First-principles data

cyclo[CCCHCH(O)CHCH] adsorbed on Ir(100) by RPBE//rev-vdW-DF2 (remark: the same calculation in rev-vdW-DF2 missed its lab check) => formation energy (against H2O(g), CH4(g) and H2(g)) 8.44 eV